| Compound | Symmetry | Case | Method | Result |
|---|---|---|---|---|
| Pd4Pt4Zn3 | Cm | - | r²SCAN | enthalpy of formation -0.35 eV/atom |
| CoNiCu3 | R3m, rhombohedral | (11-20)-oriented surface, film 6.2 angstroms in thickness | PBEsol | DOS near EF (about ±0.2 eV) 0.872 states/eV per atom; spin polarization ratio near the Fermi energy -51.98 %; maximum spin magnetic moment on a single atom 1.810 Bohr magnetons |